crystal	system	functional	remark	result
near-interface Si dangling bond (O3 backbonds) + CH₃, SiO₂ on polar 4H-SiC	4.6 Å into the amorphous SiO₂ from interface 1, the Si face (0001) of 4H-SiC against SiO₂	HSE06	one site in one model; the site was built around H, so may be tight; a lower structure may be missing; not checked against measurements	passivation reaction energy (negative if exothermic) exchanging atoms with graphite and H2 molecules (Fermi level at mid-gap of 4H-SiC) -2.30 eV; passivation reaction energy (negative if exothermic) from CH4, releasing 1/2 H2 (Fermi level at mid-gap of 4H-SiC) -0.93 eV
Ga dangling bond with three N back-bonds and added CH₃ near the Si₃N₄ interface on the polar faces of GaN	Ga-face GaN(0001)/Si₃N₄, interface no. 1, 0.6 Å on the GaN side	r2SCAN	one site in one model; the site was built around H, so may be tight; a lower structure may be missing; its depth differs with its charge; not checked against measurements	passivation reaction energy (negative if exothermic) exchanging atoms with graphite and H2 molecules (Fermi level at mid-gap of GaN) 0.38 eV; passivation reaction energy (negative if exothermic) from CH4, releasing 1/2 H2 (Fermi level at mid-gap of GaN) 1.62 eV